Simulation summary

* Sc3GaO (Cmcm), (110) surface, 12.7 Å film: DFT-PBEsol workfunction 3.09 eV